DFT results

formula; space group; method; formation energy [eV/atom]
ordered LaSc2In1.5Ga1.5; I4/mmm; SG4; -0.54